First-principles data

Compound	Symmetry	System	Method	Result
monoclinic silver(II) oxide	-	(001) surface, 8.1 Å thick film	r2SCAN meta-GGA	nearest-neighbor distance averaged over all atoms 2.057 angstrom; geometric slab thickness excluding atomic radii 7.237 angstrom; minimum atomic pair distance r_min 2.001 angstrom
WP	I41md	(110) surface, 4.5 Å film	DFT (PBE)	work function φ 4.71 eV
InGaZnO4	R3m	(11-20) surface, 4.9 Å film	DFT-LDA	nearest-neighbor distance averaged over all atoms 1.912 angstrom; geometric slab thickness excluding atomic radii 3.482 angstrom; minimum atomic pair distance r_min 1.821 angstrom
MgTe	-	(10-10) film, about 7 Å thick, with S for the outermost Te	HSE06 hybrid DFT	EA 3.70 eV
LiZn	Fd-3m	(001) surface, 5.9 Å film	DFT-LDA	surface energy 1.08 J/m2
ordered GaSb0.75As0.25	P-43m, No. 215	-	PET-OMat-S (machine-learned potential)	transverse sound velocity vt of the polycrystalline aggregate 2.385 km s⁻¹; elastic Debye temperature θD 258.0 K
BaSrTi2O6	P4mm	-	DFT (PBEsol)	lattice parameter along the a axis 3.934 angstrom; cell parameter along the c axis 7.952 angstrom
CdAgZn2 intermetallic	Fm-3m, No. 225	-	DFT-LDA	theoretical electronic band gap 0.00 eV